First-principles data

compound; space group; case; functional; result
CsAlS₂; C2/c, no. 15; with the lattice vectors of CsAlSe₂; AM05; CBM effective mass 0.35 m_0
strontium tungstate (SrWO₄); I4₁/amd, no. 141; -; DD-r2SCANH; calculated band gap 7.88 eV
BaSr2Mg3O6; C2; +1.5% shear strain between [100] and [010]; EV93; CBM effective mass 0.44 m_0
FeSnAl; I4mm, no. 107; -; DFT (PBEsol); magnetic moment 0.33 μB per atom